Simulation summary

rhombohedral V2O3(10-11), 6.0 Å slab
functional: r²SCAN+D3(BJ)
largest local magnetic moment (spin contribution): 1.842 Bohr magnetons